First-principles data

Ge (Fd-3m) with Be on 1.56% of the Ge sites (6.8×10²⁰ cm⁻³), periodic array of neutral dopants, at the undoped r2SCAN lattice, no spin-orbit coupling, conduction band edge taken at L
functional: LAK on r²SCAN geometries
remark: not checked against measurements
valence band maximum relative to the Fermi level in the undoped crystal with the same hole density and a uniform neutralising background: 0.483 eV

P-4m2 InAlP2 doped with 1.4×10^21 cm^-3 Si on P sites (6.25% substitution), neutral dopants arranged periodically in an ordered alloy, fixed undoped r2SCAN cell, without spin-orbit interaction
functional: r2SCAN meta-GGA
remark: not checked against measurements
valence band maximum relative to the Fermi level in the undoped crystal with the same hole density and a uniform neutralising background: 0.294 eV

Si-substituted GaSb (F-43m, 1.56% Si occupancy on the Sb site, 2.7×10²⁰ cm⁻³), ordered neutral dopants, r2SCAN+rVV10 lattice parameters of the pristine host, spin-orbit coupling neglected
functional: r2SCAN meta-GGA
remark: not checked against measurements
E_VBM − EF (pristine host, rigid bands, equal hole concentration): 0.163 eV
rigid-band density of states at the Fermi level of the undoped host at the same hole concentration: 2.6e+21 per eV per cm³

Be-doped Si (Fd-3m, 3.12 at.% substitutional Be, 1.5×10²¹ cm⁻³), periodically doped with neutral impurities, r2SCAN cell parameters from before doping, excluding SOC
functional: TASK on r²SCAN geometries
remark: not checked against measurements; the Fermi level is uncertain
hole Fermi energy measured down from the top of the valence band: 0.728 eV
conduction band minimum relative to the Fermi level: 1.586 eV

BAs (F-43m) with C on 3.12% of the As sites (1.1×10²¹ cm⁻³), periodic array of neutral dopants, at the undoped r2SCAN lattice, no spin-orbit coupling
functional: LAK on r²SCAN geometries
remark: not checked against measurements
E_VBM − EF (pristine host, rigid bands, equal hole concentration): 0.386 eV
rigid-band density of states at the Fermi level of the undoped host at the same hole concentration: 4.8e+21 per eV per cm³

GaP (F-43m) with Cd on 1.56% of the Ga sites (3.9×10²⁰ cm⁻³), periodic array of neutral dopants, at the undoped r2SCAN lattice, no spin-orbit coupling
functional: LAK on r²SCAN geometries
remark: not checked against measurements
E_VBM − EF (pristine host, rigid bands, equal hole concentration): 0.132 eV
rigid-band density of states at the Fermi level of the undoped host at the same hole concentration: 4.5e+21 per eV per cm³

Si-doped BAs (F-43m, 6.25% of As sites substituted, 2.3×10²¹ cm⁻³), periodically doped with neutral impurities, r2SCAN cell parameters from before doping, excluding SOC
functional: TASK on r²SCAN geometries
remark: not checked against measurements
E_VBM − EF (pristine host, rigid bands, equal hole concentration): 0.669 eV
rigid-band density of states at the Fermi level of the undoped host at the same hole concentration: 5.8e+21 per eV per cm³

BN in the cubic F-43m structure with 6.25% of the N atoms replaced by C (5.3×10²¹ cm⁻³), periodically doped with neutral impurities, r2SCAN cell parameters from before doping, excluding SOC
functional: HSE06 on r²SCAN geometries
remark: not checked against measurements
valence band maximum relative to the Fermi level in the undoped crystal with the same hole density and a uniform neutralising background: 0.564 eV

Ge (Fd-3m) with V on 1.56% of the Ge sites (6.8×10²⁰ cm⁻³), periodic array of neutral dopants, at the undoped r2SCAN lattice, no spin-orbit coupling, conduction band edge taken at L
functional: HSE06 on r²SCAN geometries
remark: not checked against measurements
hole Fermi energy measured down from the top of the valence band: 0.237 eV
conduction band minimum relative to the Fermi level: 1.113 eV

hafnium-doped 2H-WSe2 (P63/mmc) at a doping level of 6.7×10²⁰ atoms/cm³ (4.17% W-site substitution), layered bulk crystal, periodic neutral dopants, pristine r2SCAN+rVV10 cell, no SOC
functional: r²SCAN on r²SCAN+rVV10 geometries
remark: not checked against measurements; the sampled k-points may miss some valleys
valence band maximum relative to the Fermi level in the undoped crystal with the same hole density and a uniform neutralising background: 0.391 eV

Ca-doped InP (F-43m, 6.25% of In sites substituted, 1.2×10²¹ cm⁻³), ordered neutral dopants, r2SCAN+rVV10 lattice parameters of the pristine host, spin-orbit coupling neglected
functional: LAK on r²SCAN geometries
remark: not checked against measurements
hole Fermi energy measured down from the top of the valence band: 0.193 eV
conduction band minimum relative to the Fermi level: 1.933 eV

Be-substituted AlP (F-43m, 3.12% Be occupancy on the Al site, 7.6×10²⁰ cm⁻³), periodically doped with neutral impurities, r2SCAN cell parameters from before doping, excluding SOC
functional: r2SCAN meta-GGA
remark: not checked against measurements
valence band maximum relative to the Fermi level in the undoped crystal with the same hole density and a uniform neutralising background: 0.129 eV